First-principles data

We ran PET-MAD-S 1.6 (machine-learned potential) on SrZrZn6Ge3 (space group P-6, #174) and found that its lowest optical phonon at the zone centre (negative if imaginary) is 62.32 cm⁻¹.
When TaNbW2C2N2 (space group Pmm2) is calculated with PBEsol, the volume is 10.5 Å³ per atom.
We ran LDA on Ni6BSi2 (space group P-62m) and found that its density of states within about 0.2 eV of the Fermi level is 0.431 states/eV per atom.
We ran PET-OMat-S (machine-learned potential) on TiV2NbSi8 (space group Pmm2, #25) ((001)-plane biaxial strain: +1%) and found that its energy relative to the unstrained cell is 2.705 meV/atom and its mean in-plane stress, positive in tension is 3.066 GPa.